crystal & symmetry & case & functional & remark & highest phonon wavenumber at q = 0 (without LO–TO splitting) [cm⁻¹] \\
\hline
CoFePtNi & P4mm & - & MACE-MPA-0 (machine-learned potential) & without LO-TO splitting & 216 \\
ordered Cd0.5Hg0.5S0.5Te0.5 & P3m1 & - & PET-MAD-S 1.6 (machine-learned potential) & without LO-TO splitting & 236 \\
C10H6Br6N2O2 & P-1 & - & SevenNet-0+D3(BJ) (machine-learned potential) & doubtful: it relaxed to a cell whose proportions differ from the given one's by over 8%; without LO-TO splitting & 3372 \\
Rh4CoAl5 & P4/mmm & - & HSE06 & without LO-TO splitting & 420 \\
InMoIr2 & P4/mmm & - & PET-MAD-S 1.6 (machine-learned potential) & without LO-TO splitting & 222 \\
Cu2HfP2 & P-3m1 & biaxially strained by -1.5% in the (0001) plane & HSE06 & without LO-TO splitting & 356 \\
ScSeCl & Pmmn & - & MACE-MPA-0+D3(BJ) (machine-learned potential) & without LO-TO splitting & 309 \\
Ni3Ge4 & R-3m & - & SevenNet-l3i5 (machine-learned potential) & without LO-TO splitting & 294 \\
VCu8 & I4/mmm & - & GGA-PBEsol & not the ground state; without LO-TO splitting & 262 \\
Mg3PdGa2Al3 & P-62m & - & PET-MAD-S 1.6 (machine-learned potential) & without LO-TO splitting & 310 \\
Ir2PbGa2 & P63/mmc & - & MACE-MPA-0 (machine-learned potential) & without LO-TO splitting & 176 \\
Ti2MnRh2PdGa2 & P-4m2 & - & PET-OMat-S (machine-learned potential) & without LO-TO splitting & 297 \\
ordered Ba0.8Sr0.2O & I4/m & - & MACE-MPA-0 (machine-learned potential) & without LO-TO splitting & 285 \\
GdMgAsO & P4/nmm & - & MACE-MPA-0 (machine-learned potential) & without LO-TO splitting & 432 \\
ordered W0.5Mo0.5S1.5Se0.5 & - & 2D form & PET-OMat-S (machine-learned potential) & without LO-TO splitting & 429 \\
BaSiBr6 & Fm-3m & - & PET-MAD-S 1.6 (machine-learned potential) & without LO-TO splitting & 318 \\